Computed values

| compound | space group | method | result |
|---|---|---|---|
| Sc3Au2Zn2 | Cmmm, orthorhombic | r²SCAN | bulk modulus K 99 GPa |
| Zn2PaPuO8 | Cmmm, orthorhombic | r²SCAN | energy above the ground-state hull 87 meV atom⁻¹; cohesive energy (E_coh) 5.42 eV per atom; ρ 7.93 g/cc; ΔEf with SOC -2.532 eV per atom |
| LiUNpSe4 | Imma, orthorhombic | r2SCAN+rVV10 | maximum ρλ over the transport axes 251 ×10⁻¹⁶ Ω m²; current spin polarization 100 % |
| La2Ni4InGa | P-3m1, trigonal | r²SCAN | N_4p(EF) of Ga in states/(eV·Ga atom) 0.58 |
| RbCuZnF6 | Imma, orthorhombic | r²SCAN | ΔEf -2.35 eV per atom |
| GdAl3 | R-3m, rhombohedral | r²SCAN | Al–Al nearest-neighbor distance 2.71 Å; nearest-neighbour bond length d(Gd–Al) 3.03 Å |
| Li6AtBr5 | C2/m, monoclinic | r²SCAN | energy above the ground-state hull 29 meV atom⁻¹; ρ 4.04 g/cc; ΔEf with SOC -1.594 eV per atom |
| NbVAl2 | I4/mmm | r²SCAN | magnetization M 0.00 Bohr magnetons per atom |